Computed values

When a gain peak (mostly the Si-H stretch of SiH2 bonded to Cl and Si; the higher in wavenumber of 2 such) in the infrared difference spectrum (after less before, reacting groups only, field normal to the surface, 20 cm-1 line width) of the step SiH3Cl(g) → SiH2Cl* + H* (at the two atoms of one dimer (bare Si and bare Si)) on bare Si(001) slab with the (2×1) reconstruction (slab model with a cell area of 2.4 nm²) is calculated with r²SCAN+rVV10 (remark: the product may have lower forms), the harmonic frequency is 2224 cm-1. We ran rev-vdW-DF2 on the band of the bend of OH bonded to Si (mixed with the Si-O stretch of OH bonded to Si; the lower in wavenumber of 2 such; one mode per cell) at the reacting site before the step O-H* + HfCl4 → O-HfCl3* + HCl on hydroxylated (101) face of α-cristobalite SiO2 with 4.9 OH nm⁻² present as single silanols (slab model with a cell area of 1.6 nm²) (remark: such values missed their lab check in r2SCAN+rVV10) and found that its harmonic frequency is 911 cm-1.